DFT results

r2SCAN gives Sr<sub>3</sub>SnSe in Pm-3m, No. 221 a computed electronic band gap of 0.28 eV.
SG4 gives Hf<sub>4</sub>N<sub>3</sub> in C2/m, No. 12 (biaxial ε<sub>∥</sub> = -2%, (001) plane) a computed electronic band gap of 0.00 eV.
rMGGAC predicts that Ga<sub>3</sub>AlN<sub>3</sub>P in R3m, No. 160 (biaxial ε<sub>∥</sub> = -1%, (0001) plane) has a computed electronic band gap of 0.55 eV.
HSE06+D3 gives C<sub>3</sub>H<sub>12</sub>AlN in R3m, No. 160 a computed electronic band gap of 6.70 eV.